First-principles data

NaCl-type indium arsenide was studied in SevenNet-l3i5 (machine-learned potential), where its longitudinal speed of sound in a polycrystal equals 3.624 km/s, its transverse speed of sound in a polycrystal equals 1.805 km/s and its elastic Debye temperature equals 209.5 K. Experimentally, InAs (F-43m) has a longitudinal speed of sound of 4.28 km/s, a transverse speed of sound of 2.35 km/s and a Debye temperature of 249 K (bulk value). orthorhombic GeSi2O6 in C222 (+2% axial strain in the [100] direction) was studied in GGA-PBE, where its energy relative to the unstrained cell equals 2.114 meV/atom and its uniaxial stress, positive in tension equals 2.346 GPa. Within GFN1-xTB (tight binding), a sheet of TiPt2S2Se4 (+2% uniaxial strain along a shortest lattice vector) is found to have a hole mass (harmonic mean over directions) of 1.010 m_e, an energy relative to the unstrained cell of 1.869 meV/atom and a uniaxial stress, positive in tension of 0.827 N/m. Within GGA-PBE, tetragonal copper indium oxide (CuInO2) in P4mm (3 GPa) is found to have a density of states within about 0.2 eV of the Fermi level of 0.315 states/eV per atom and a mean Fermi velocity of 5.438 10⁵ m/s. EuGeN2 in Cmce was studied in PBE+U, where its magnetic moment equals 1.8 μB per atom. rhombohedral B13N2 in R-3m (16 GPa) was studied in r2SCAN meta-GGA, where its lattice constant a equals 5.381 Å, its lattice constant c equals 12.13 Å, its density equals 2.760 g/cm³, its mean distance to the nearest neighbour equals 1.565 Å, its shortest distance from N to its first shell of neighbours equals 1.405 Å and its longest distance from N to its first shell of neighbours equals 1.534 Å. As measured, B13N2 (R-3m) at ambient pressure has a = 5.458, c = 12.253 Å (298 K, X-ray powder diffraction) and a density of 2.666 g/cm³. hexagonal AgK5Se3 in P-62m was studied in PET-OMat-S (machine-learned potential), where its formation energy equals -0.9 eV per atom. hexagonal lanthanum digermanide (LaGe2) in P6/mmm was studied in DFT-LDA, where its theoretical band gap equals 0.0 eV. Experimentally, LaGe2 (ThSi2 type (tI12), I41/amd) has a band gap of 0 eV (a metal, no gap). orthorhombic Ni4PtCoMn2 in Pmm2 was studied in GGA-PBEsol, where its density of states within about 0.2 eV of the Fermi level equals 1.185 states/eV per atom, its spin polarisation near the Fermi level equals 24.61 % and its largest spin moment on one atom equals 3.092 μB. hexagonal MoW2VS8 in P-6m2 (same cell size and shape as NbW2MoS8) was studied in PBE+D3(BJ), where its mean distance to the nearest neighbour equals 2.398 Å and its mean distance from the V site to its 6 nearest neighbours equals 2.356 Å. orthorhombic NbTa2HfO8 in Imm2 (+0.8% (100) biaxial strain) was studied in r2SCAN meta-GGA, where its longest distance from Nb to its first shell of neighbours equals 2.199 Å and its strain normal to the (100) plane equals -0.453 %. Within GGA-PBE, hcp Sc in P63/mmc (at 3 GPa) is found to have a density of states within about 0.2 eV of the Fermi level of 1.914 states/eV per atom and a mean Fermi velocity of 2.443 10⁵ m/s.